{"compound": "Sc4Rh8Zn2InGa", "space_group": "#139", "method": "PET-OMat-S (machine-learned potential)", "bulk modulus [GPa]": 148}
{"compound": "SnIn4Se7", "space_group": "P-3m1", "method": "rev-vdW-DF2", "bulk modulus [GPa]": 38}
{"compound": "NbMoPtNi", "space_group": "#47", "method": "MACE-MPA-0 (machine-learned potential)", "bulk modulus [GPa]": 247}
{"compound": "Sn2Cd2Se3Te", "space_group": "#12", "method": "PBEsol", "bulk modulus [GPa]": 58}
{"compound": "Ni3Pt5Si4", "space_group": "#5", "method": "PBEsol", "bulk modulus [GPa]": 212}
{"compound": "Ru2PtNiAl4", "space_group": "#99", "system": "cell parameters taken from Ru2CoNiAl4", "method": "MACE-MPA-0 (machine-learned potential)", "bulk modulus [GPa]": 256}
{"compound": "Ti4VN4", "space_group": "#87", "method": "PBEsol", "bulk modulus [GPa]": 256}
{"compound": "BaHOBr", "space_group": "#186", "method": "PBEsol", "bulk modulus [GPa]": 31}
{"compound": "Hf8Ru3Pt", "space_group": "P4/mmm", "method": "r2SCAN", "bulk modulus [GPa]": 157}
{"compound": "ScZr4In", "space_group": "Cmmm", "method": "PET-MAD-S 1.6 (machine-learned potential)", "bulk modulus [GPa]": 73}
{"compound": "PtCuAl6", "space_group": "#123", "method": "PET-OMat-S (machine-learned potential)", "bulk modulus [GPa]": 99}
{"compound": "Sc8MnCu2", "space_group": "#12", "method": "MACE-MPA-0 (machine-learned potential)", "bulk modulus [GPa]": 66}
{"compound": "Ni5Sn2", "space_group": "#123", "system": "cell parameters taken from Pt5Sn2", "method": "MACE-MPA-0 (machine-learned potential)", "bulk modulus [GPa]": 20}
{"compound": "BaLaPt", "space_group": "#129", "method": "r2SCAN", "bulk modulus [GPa]": 36}
{"compound": "WPd8", "space_group": "#139", "method": "MACE-MPA-0 (machine-learned potential)", "bulk modulus [GPa]": 181}
{"compound": "HfMoSe4", "space_group": "#164", "method": "rVV10", "bulk modulus [GPa]": 39}
{"compound": "In6N2P3As", "space_group": "P3m1", "method": "PBEsol", "bulk modulus [GPa]": 73}
{"compound": "ScTi5N6", "space_group": "C2/m", "method": "GFN1-xTB (tight binding)", "bulk modulus [GPa]": 201}
{"compound": "YCo2As2", "space_group": "I4/mmm", "method": "r2SCAN", "bulk modulus [GPa]": 130}
{"compound": "CdHg4Te5", "space_group": "I-4", "method": "r2SCAN", "bulk modulus [GPa]": 40}
{"compound": "MgTi3Fe4", "space_group": "#166", "method": "EAM (force field)", "bulk modulus [GPa]": 139}
{"compound": "CsIn4I5", "space_group": "#166", "method": "r2SCAN", "bulk modulus [GPa]": 14}
{"compound": "Ba2SrHgO4", "space_group": "P2/m", "method": "PET-OMat-S (machine-learned potential)", "bulk modulus [GPa]": 49}
{"compound": "MnCo2Ga3", "space_group": "#123", "method": "PET-OMat-S (machine-learned potential)", "bulk modulus [GPa]": 143}